Computed values

We ran r2SCAN+rVV10 on Mo<sub>3</sub>Te<sub>4</sub> (10-11) with a LaCu<sub>2</sub> (10-11) overlayer and found that its work of separation is 1.69 J/m², its shortest nearest-neighbor distance across the interface is 2.68 Å and its Φ(LaCu<sub>2</sub>) − Φ(Mo<sub>3</sub>Te<sub>4</sub>) is -2.26 eV.
When the CuPd (110)/Si-terminated La<sub>2</sub>SiO<sub>5</sub> (010) interface is calculated with r2SCAN+rVV10 (remark: this method failed a lab check: a work of adhesion's change between two substrates), the work of separation is 1.00 J/m², the work of adhesion W<sub>ad</sub> (at most 2γ_metal) is 1.00 J/m² and the contact angle is 119 degrees.
We ran r2SCAN+rVV10 on Si (100) with a Cs<sub>2</sub>PbCl<sub>6</sub> (111) overlayer, fit 3 and found that its work of separation is 1.63 J/m², its shortest nearest-neighbor distance across the interface is 2.09 Å and its interface dipole is 0.197 eV.
When Ge (110) with a RuP<sub>2</sub> (101) overlayer, fit 2 is calculated with r2SCAN+rVV10, the work of separation is 2.05 J/m², the shortest nearest-neighbor distance across the interface is 2.32 Å and the interface dipole is 0.380 eV.
We ran r2SCAN+rVV10 on Ge<sub>2</sub>Sb<sub>2</sub>Te<sub>5</sub> (0001) with a Nb<sub>3</sub>Au (100) overlayer, fit 2 (remark: this method failed a lab check: work of separation) and found that its work of separation is 2.19 J/m².
We ran r2SCAN+rVV10 on Pb(001) on Ta-ended TaN(0001) (tungsten carbide structure) and found that its work of separation is 2.56 J/m², its work of adhesion W<sub>ad</sub> (at most 2γ_metal) is 0.933 J/m², its contact angle is 0 degrees and its metal–substrate distance is 2.51 Å.
When TaB (111) with a SrPd<sub>5</sub> (10-10) overlayer, fit 3 is calculated with r2SCAN+rVV10, the work of separation is 4.30 J/m², the shortest nearest-neighbor distance across the interface is 2.07 Å and the Φ(SrPd<sub>5</sub>) − Φ(TaB) is 0.937 eV.
When YN (100) with an InSe (0001) (P6<sub>3</sub>/mmc) overlayer is calculated with r2SCAN+rVV10, the work of separation is 0.493 J/m², the shortest nearest-neighbor distance across the interface is 3.14 Å and the interface dipole is 0.698 eV.